Computed values

formula; symmetry; theory; result
strontium platinum tin oxide Sr2PtSnO6; P21/c, no. 14; DFT (r2SCAN); "2p-projected electron count per O site in the occupied bands 5.1; VBM-referenced center of mass of the occupied O 2p partial DOS -2.98 eV"
Dy-Pt-Ga compound Dy3Pt2Ga9; Immm, no. 71; DFT (r2SCAN); "5d-projected electron count per Dy site in the occupied bands 2.2; centroid of the occupied Dy 5d PDOS (E_F = 0) -2.70 eV; 5d-projected electron count per Pt site in the occupied bands 8.9; centroid of the occupied Pt 5d PDOS (E_F = 0) -3.95 eV; 4s-projected electron count per Ga site in the occupied bands 1.0; centroid of the occupied Ga 4s PDOS (E_F = 0) -7.09 eV"
C4H5CdClN2O3; P21/c, no. 14; r2SCAN+rVV10; "2p-projected electron count per N site in the occupied bands 3.4; VBM-referenced center of mass of the occupied N 2p partial DOS -4.59 eV; 1s-projected electron count per H site in the occupied bands 0.5; VBM-referenced center of mass of the occupied H 1s partial DOS -6.36 eV; 3p-projected electron count per Cl site in the occupied bands 5.7; VBM-referenced center of mass of the occupied Cl 3p partial DOS -1.37 eV"
indium tin telluride InSn4Te5; Immm, no. 71; r2SCAN+rVV10; "5s-projected electron count per Te site in the occupied bands 1.8; centroid of the occupied Te 5s PDOS (E_F = 0) -11.53 eV; 5p-projected electron count per Te site in the occupied bands 4.3; centroid of the occupied Te 5p PDOS (E_F = 0) -3.07 eV"
titanium cobalt germanide Ti4Co4Ge7; I4/mmm, no. 139; DFT (r2SCAN); "3d-projected electron count per Ti site in the occupied bands 3.0; centroid of the occupied Ti 3d PDOS (E_F = 0) -2.04 eV; 3d-projected electron count per Co site in the occupied bands 8.0; centroid of the occupied Co 3d PDOS (E_F = 0) -2.00 eV; 4s-projected electron count per Ge site in the occupied bands 1.4; centroid of the occupied Ge 4s PDOS (E_F = 0) -9.41 eV"
BaZn(CN2)2; Pbca; DFT (r2SCAN); "5p-projected electron count per Ba site in the occupied bands 6.0; VBM-referenced center of mass of the occupied Ba 5p partial DOS -11.42 eV; 3d-projected electron count per Zn site in the occupied bands 9.9; VBM-referenced center of mass of the occupied Zn 3d partial DOS -5.22 eV; 2p-projected electron count per C site in the occupied bands 1.9; VBM-referenced center of mass of the occupied C 2p partial DOS -4.64 eV"
SrUO3; Pnma; r2SCAN+U; "6d-projected electron count per U site in the occupied bands 1.5; VBM-referenced center of mass of the occupied U 6d partial DOS -5.26 eV; 5f-projected electron count per U site in the occupied bands 2.8; VBM-referenced center of mass of the occupied U 5f partial DOS -1.54 eV; 2p-projected electron count per O site in the occupied bands 4.9; VBM-referenced center of mass of the occupied O 2p partial DOS -4.43 eV"
CdMoO2(PO4); P21/c, no. 14; r2SCAN+U; "2p-projected electron count per O site in the occupied bands 5.0; VBM-referenced center of mass of the occupied O 2p partial DOS -3.53 eV"
Ba4CaMn2MoO12; R3m; r2SCAN+U; "5p-projected electron count per Ba site in the occupied bands 5.9; VBM-referenced center of mass of the occupied Ba 5p partial DOS -11.00 eV; 3d-projected electron count per Mn site in the occupied bands 4.8; VBM-referenced center of mass of the occupied Mn 3d partial DOS -3.45 eV; 4d-projected electron count per Mo site in the occupied bands 3.3; VBM-referenced center of mass of the occupied Mo 4d partial DOS -4.97 eV"
La-In-Sn compound La2In3Sn3; Pmmm, no. 47; DFT (r2SCAN); "5p-projected electron count per In site in the occupied bands 1.8; centroid of the occupied In 5p PDOS (E_F = 0) -2.84 eV; 5s-projected electron count per Sn site in the occupied bands 1.4; centroid of the occupied Sn 5s PDOS (E_F = 0) -6.98 eV; 5p-projected electron count per Sn site in the occupied bands 2.4; centroid of the occupied Sn 5p PDOS (E_F = 0) -2.48 eV"
RuI3Cl; Cmcm; r2SCAN+rVV10; "4d-projected electron count per Ru site in the occupied bands 6.8; VBM-referenced center of mass of the occupied Ru 4d partial DOS -2.69 eV; 5p-projected electron count per I site in the occupied bands 5.0; VBM-referenced center of mass of the occupied I 5p partial DOS -2.36 eV; 3p-projected electron count per Cl site in the occupied bands 5.4; VBM-referenced center of mass of the occupied Cl 3p partial DOS -2.48 eV"
calcium gold tin sulfide CaAu2SnS4; I222, no. 23; r2SCAN+rVV10; "5d-projected electron count per Au site in the occupied bands 9.6; VBM-referenced center of mass of the occupied Au 5d partial DOS -3.12 eV; 5s-projected electron count per Sn site in the occupied bands 1.2; VBM-referenced center of mass of the occupied Sn 5s partial DOS -8.81 eV; 5p-projected electron count per Sn site in the occupied bands 2.0; 3p-projected electron count per S site in the occupied bands 4.8"
KAg(NO3)2; P21/c, no. 14; DFT (r2SCAN); "3p-projected electron count per K site in the occupied bands 6.0; VBM-referenced center of mass of the occupied K 3p partial DOS -11.98 eV; 4d-projected electron count per Ag site in the occupied bands 9.9; VBM-referenced center of mass of the occupied Ag 4d partial DOS -1.16 eV; 2p-projected electron count per N site in the occupied bands 1.8; VBM-referenced center of mass of the occupied N 2p partial DOS -8.37 eV"
Y-Sc-Mg-Cu compound YSc2MgCu4; R-3m, no. 166; DFT (r2SCAN); "4d-projected electron count per Y site in the occupied bands 2.4; centroid of the occupied Y 4d PDOS (E_F = 0) -1.98 eV; 3d-projected electron count per Sc site in the occupied bands 2.0; centroid of the occupied Sc 3d PDOS (E_F = 0) -1.80 eV; 3d-projected electron count per Cu site in the occupied bands 9.7; centroid of the occupied Cu 3d PDOS (E_F = 0) -3.27 eV"
Cr2Ti3V(PO4)6; P1; r2SCAN+U; "3d-projected electron count per Cr site in the occupied bands 4.3; VBM-referenced center of mass of the occupied Cr 3d partial DOS -2.02 eV; 3d-projected electron count per Ti site in the occupied bands 1.9; VBM-referenced center of mass of the occupied Ti 3d partial DOS -5.61 eV; 3d-projected electron count per V site in the occupied bands 3.0; VBM-referenced center of mass of the occupied V 3d partial DOS -3.13 eV"
Ba-Pt-Al compound BaPt2Al5; Immm, no. 71; DFT (r2SCAN); "5p-projected electron count per Ba site in the occupied bands 5.9; centroid of the occupied Ba 5p PDOS (E_F = 0) -13.27 eV; 5d-projected electron count per Pt site in the occupied bands 9.1; centroid of the occupied Pt 5d PDOS (E_F = 0) -4.40 eV; 3p-projected electron count per Al site in the occupied bands 2.2; centroid of the occupied Al 3p PDOS (E_F = 0) -3.40 eV"